Simulation summary

GGA-PBEsol predicts that U3Ru2RhSn3 (space group P-6) has a volumetric mass density of 12.68 g/cm³, a mean nearest-neighbour (NN) spacing of 2.786 angstrom, a length of lattice vector a of 7.198 angstrom, a unit cell dimension c of 4.012 angstrom, a mean interatomic distance between ruthenium and its 9 nearest neighbouring atoms of 2.832 angstrom and a mean interatomic distance between rhodium and its 9 nearest neighbouring atoms of 2.899 angstrom. GGA-PBEsol predicts that antimony incorporated on the tellurium sublattice (Sb_Te) in Ag2HgGeS2Te2 (space group Fmm2) (1 in 8) has a length of lattice vector a of 8.077 angstrom, a b of 8.691 angstrom, a unit cell dimension c of 12.06 angstrom, an average bond length at the dopant site (4 nearest neighbors) of 2.686 angstrom and a relative change in mean atomic volume of -0.775 %. GFN1-xTB (tight binding) predicts that Ga3Al3SbP2As3 (space group Cm) has an average volume per atom of 23 Å3/atom. HSE06 predicts that CuTa2O6 (copper(II) tantalate) (space group P-1) (remark: not the ground state) has an average volume per atom of 13 Å3/atom. r²SCAN predicts that a thin (101)-oriented layer of Ti4SiBi2 (about 9 Å thick (on the ordered crystal's own axes)) has a workfunction of 3.7 eV. RPA@r²SCAN predicts that V3WIr4 (space group Imm2) has a ΔHf of -0.5 eV per atom. HSE06 predicts that a thin (001)-oriented layer of BaIr4In6 (about 10 Å thick (on the ordered crystal's own axes), with Ga for the outermost In) (remark: doubtful: this k-mesh is coarse for a metal) has a workfunction of 3.8 eV. r²SCAN gives Cd8SeTe7 (space group P3m1) a length of lattice vector a of 4.597 angstrom and a unit cell dimension c of 30.11 angstrom.